Simulation summary

compound  symmetry  case  theory  free-carrier plasma energy [eV]
Nd3GeS2  Immm  -  r2SCAN, from the optical spectrum  3.91
Ca2Al3Si5  Pm, monoclinic  -  r2SCAN, from the optical spectrum  3.63
Nb3Mo3AlSi  R3  -  r2SCAN, from the optical spectrum  2.43
Th2C3  I-43d  -  r2SCAN, from the optical spectrum  2.23
CuMgS2  R3m, rhombohedral  -  r2SCAN, from the optical spectrum  3.09
Li4ScTi3O8  P-4m2, tetragonal  -  r2SCAN, from the optical spectrum  3.48
LiSc2Cu  F-43m  -  r2SCAN, from the optical spectrum  1.71
Mg13GeO12  P4/nmm, tetragonal  -  r2SCAN, from the optical spectrum  2.74
Mo4C15O3N4Cl8  Amm2, orthorhombic  -  r2SCAN, from the optical spectrum  3.31
ZnAl5  P6_3/mmc, hexagonal  wavelength: 633, thickness: 10  PBEsol, from the optical spectrum  8.78
MgCo2Ti9I6  Pmm2, orthorhombic  wavelength: 555, thickness: 200  r2SCAN, from the optical spectrum  1.24
Sr2RhCd  Fm-3m, cubic  -  r2SCAN, from the optical spectrum  4.92
NaSr3Si4  Pmm2, orthorhombic  -  r2SCAN, from the optical spectrum  2.22
Cs3Ge  I-43m, cubic  wavelength: 555, thickness: 200  r2SCAN, from the optical spectrum  1.53
K6O  P-3m1, trigonal  -  r2SCAN, from the optical spectrum  3.30
La4Ti2W7O27  Cmmm, orthorhombic  wavelength: 633, thickness: 10  r2SCAN, from the optical spectrum  3.39
Sr5Zr2Ti2NbN10  P4, tetragonal  wavelength: 1550, thickness: 10  r2SCAN+rVV10, from the optical spectrum  1.62
YHfN2  Fd-3m, cubic  -  r2SCAN, from the optical spectrum  5.73
BaSeF  C2/m, monoclinic  -  r2SCAN, from the optical spectrum  2.76
Sr2BiO4  Pbam, orthorhombic  -  r2SCAN, from the optical spectrum  1.74
ScZr6N8  Fm-3m, cubic  -  r2SCAN, from the optical spectrum  5.44
LaTe  P-6m2, hexagonal  wavelength: 633, thickness: 10  PBEsol, from the optical spectrum  2.84
Cs6O  I4/mmm, tetragonal  -  r2SCAN, from the optical spectrum  1.93
FeSi2  P4/mmm, tetragonal  -  r2SCAN, from the optical spectrum  2.76